Simulation summary

porous carbon-doped oxide (SiCOH) with a methyl-to-silicon ratio of 2:3 (Si<sub>27</sub>C<sub>18</sub>O<sub>45</sub>H<sub>54</sub> supercell), reaction Si-CH3 + H2 → Si-H + CH4 of one molecule with one Si-CH3 bond, molecule alongside one representative 1.83 Å linkage but not yet reacted, for attack on Si (linked to 3 O, 1 C) with C leaving (linked to 3 H, 1 Si, at 110°/110°/112° to the bond)
functional: r2SCAN+rVV10
remark: the glass is a bond-switching model
distance between the attacked Si and the leaving C: 1.83 Å
d(Si–H) between the attacked atom and the attacking atom from the molecule: 5.08 Å
H–H separation between the attacking and transferring atoms of the molecule: 0.75 Å
C(leaving)–H(transferred) distance: 4.14 Å

a-SiCN:H (39 at.% H, Si<sub>36</sub>N<sub>22</sub>C<sub>28</sub>H<sub>54</sub>), reaction Si-C + HCl → Si-Cl + H-C of one molecule with one Si-C bond, in the reacted structure, from one site chosen for its low-lying saddle point, scissile bond 1.92 Å, target Si with a first shell of 2 N and 2 C, leaving C with 1 H and 3 Si at 93°, 102° and 146° to the scissile bond
functional: r2SCAN+rVV10
remark: the glass is a bond-switching model
distance between the attacked Si and the leaving C: 3.11 Å
separation between the Si under attack and the incoming molecule's Cl: 2.10 Å
distance between the attacking molecule's chlorine and the transferring hydrogen: 4.01 Å
C(leaving)–H(transferred) distance: 1.10 Å

hydrogenated amorphous silicon carbonitride (SiCN:H) with 21% H (modelled as Si46N32C26H28), reaction Si-C + H2O → Si-OH + H-C of one molecule with one Si-C bond, at one 1.91 Å bond picked for a low product, with the attacked Si bonded to 2 N and 2 C, and the leaving C to 1 H and 3 Si at angles of 84°, 114° and 122° to the bond, with the molecule beside it, before it reacts
functional: r2SCAN+rVV10
remark: the glass is a bond-switching model
distance between the attacked Si and the leaving C: 1.91 Å
separation between the Si under attack and the incoming molecule's O: 6.00 Å
distance between the attacking molecule's oxygen and the transferring hydrogen: 0.97 Å
C(leaving)–H(transferred) distance: 5.01 Å

methyl-terminated OSG (SiCOH) with Me/Si = 1.0 (Si<sub>22</sub>C<sub>22</sub>O<sub>33</sub>H<sub>66</sub> cell), reaction Si-CH3 + HF → Si-F + CH4 of one molecule with one Si-CH3 bond, molecule alongside one representative 1.84 Å linkage but not yet reacted, for attack on Si (linked to 3 O, 1 C) with C leaving (linked to 3 H, 1 Si, at 109°/111°/113° to the bond)
functional: r2SCAN+rVV10
remark: the glass is a bond-switching model
distance between the attacked Si and the leaving C: 1.84 Å
separation between the Si under attack and the incoming molecule's F: 4.81 Å
distance between the attacking molecule's fluorine and the transferring hydrogen: 0.95 Å
C(leaving)–H(transferred) distance: 3.46 Å

amorphous SiBCN (hydrogen content 8 at.%, cell composition Si<sub>28</sub>B<sub>24</sub>N<sub>54</sub>C<sub>8</sub>H<sub>10</sub>), reaction Si-C + H2 → Si-H + H-C of one molecule with one Si-C bond, molecule alongside one representative 1.9 Å linkage but not yet reacted, for attack on Si (linked to 2 N, 2 C) with C leaving (linked to 2 B, 2 Si, at 95°/115°/130° to the bond)
functional: r2SCAN+rVV10
remark: the glass is a bond-switching model
distance between the attacked Si and the leaving C: 1.93 Å
d(Si–H) between the attacked atom and the attacking atom from the molecule: 1.92 Å
H–H separation between the attacking and transferring atoms of the molecule: 0.74 Å
C(leaving)–H(transferred) distance: 2.04 Å

non-crystalline silicon oxycarbide containing 9 atom % C but no H (simulation cell Si<sub>42</sub>C<sub>10</sub>O<sub>64</sub>), reaction Si-C + HF → Si-F + H-C of one molecule with one Si-C bond, at one 1.89 Å bond picked as typical, with the attacked Si bonded to 2 O and 2 C, and the leaving C to 4 Si at angles of 84°, 103° and 112° to the bond, in the product
functional: r2SCAN+rVV10
remark: the glass is a bond-switching model
distance between the attacked Si and the leaving C: 2.98 Å
separation between the Si under attack and the incoming molecule's F: 1.61 Å
distance between the attacking molecule's fluorine and the transferring hydrogen: 3.48 Å
C(leaving)–H(transferred) distance: 1.11 Å

amorphous SiC:H dielectric whose H atomic fraction is 42% (represented by Si<sub>40</sub>C<sub>44</sub>H<sub>60</sub>), reaction Si-CH3 + HCl → Si-Cl + CH4 of one molecule with one Si-CH3 bond, at one 1.89 Å bond picked as typical, with the attacked Si bonded to 4 C, and the leaving C to 3 H and 1 Si at angles of 111°, 111° and 112° to the bond, with the molecule beside it, before it reacts
functional: r2SCAN+rVV10
remark: the glass is a bond-switching model
distance between the attacked Si and the leaving C: 1.88 Å
separation between the Si under attack and the incoming molecule's Cl: 3.90 Å
distance between the attacking molecule's chlorine and the transferring hydrogen: 1.28 Å
C(leaving)–H(transferred) distance: 2.51 Å

amorphous organosilica (SiCOH) with a quarter of its siloxane linkages replaced by Si-CH<sub>2</sub>-Si (represented by Si<sub>32</sub>C<sub>16</sub>O<sub>48</sub>H<sub>32</sub>), reaction Si-C + H2 → Si-H + H-C of one molecule with one Si-C bond, after reaction at a single typical site (originally: bond length 1.88 Å, attacked Si with 2 O and 2 C neighbors, departing C with 2 H and 2 Si at 107°, 108° and 118° to the bond)
functional: r2SCAN+rVV10
remark: the glass is a bond-switching model
distance between the attacked Si and the leaving C: 3.36 Å
d(Si–H) between the attacked atom and the attacking atom from the molecule: 1.45 Å
H–H separation between the attacking and transferring atoms of the molecule: 2.25 Å
C(leaving)–H(transferred) distance: 1.09 Å

methyl-terminated OSG (SiCOH) with Me/Si ≈ 0.33 (Si<sub>30</sub>C<sub>10</sub>O<sub>55</sub>H<sub>30</sub> cell), reaction Si-CH3 + HCl → Si-Cl + CH4 of one molecule with one Si-CH3 bond, pre-reaction complex at one 1.84 Å Si–C bond chosen for a low-energy transition state, attacked Si bonded to 3 O and 1 C, leaving C bonded to 3 H and 1 Si at 111°, 111° and 111° to that bond
functional: r2SCAN+rVV10
remark: the glass is a bond-switching model
distance between the attacked Si and the leaving C: 1.83 Å
separation between the Si under attack and the incoming molecule's Cl: 4.21 Å
distance between the attacking molecule's chlorine and the transferring hydrogen: 1.30 Å
C(leaving)–H(transferred) distance: 3.87 Å

amorphous SiOCN (hydrogen content 11 at.%, cell composition Si<sub>40</sub>O<sub>40</sub>N<sub>18</sub>C<sub>10</sub>H<sub>14</sub>), reaction Si-C + NH3 → Si-NH2 + H-C of one molecule with one Si-C bond, at one 1.88 Å bond picked as typical, with the attacked Si bonded to 2 O, 1 N and 1 C, and the leaving C to 2 H and 2 Si at angles of 106°, 106° and 129° to the bond, in the product
functional: r2SCAN+rVV10
remark: the glass is a bond-switching model
distance between the attacked Si and the leaving C: 2.72 Å
separation between the Si under attack and the incoming molecule's N: 1.72 Å
distance between the attacking molecule's nitrogen and the transferring hydrogen: 2.05 Å
C(leaving)–H(transferred) distance: 1.08 Å